First-principles data

crystal & symmetry & case & theory & lowest ω_opt(Γ) (< 0 if imaginary) [1/cm] \\
\hline
SnW2S3Se3 & Cm, No. 8 & +0.8% isotropic strain within the (001) plane & rVV10 & 38.52 \\